formula  symmetry  system  theory  density of states within about 0.4 eV of the Fermi energy [states/eV per atom]
Co3Ta  I4/mmm, No. 139  nickel incorporated on the cobalt sublattice (Ni_Co) (site 3 of 3), substitution level 1/24  optPBE-vdW  1.247
ditantalum nitride (Ta2N)  P-31m, No. 162  germanium incorporated on the tantalum sublattice (Ge_Ta), dopant: Ge, 5.56%  SOGGA  0.349